Simulation summary

α-cristobalite SiO2(101) surface with 4.9 single silanol groups/nm², reaction O-WF5* + glycol → O-WF4(OCH2CH2OH)* + HF (co-reactant's ligand exchange; following O-H* + WF6 → O-WF5* + HF; the grafted W is bonded to one O of the surface), 1.63 nm² supercell by RPBE//r2SCAN+rVV10 (remark: r2SCAN+rVV10 missed its lab check on barriers) => activation energy E_a measured from the adsorbed state 1.52 eV, TS energy relative to isolated reactants 1.09 eV, backward activation energy from the adsorbed product complex 1.30 eV